We ran PBEsol on Fr2RbBiH3F3 [Fmm2] and found that its ⟨ε∞⟩ is 3.315 and its directionally averaged long-wavelength refractive index is 1.821.

We ran PBEsol on CaPtSi2 [P63/mmc] and found that its formation energy per atom is -0.8 eV atom⁻¹.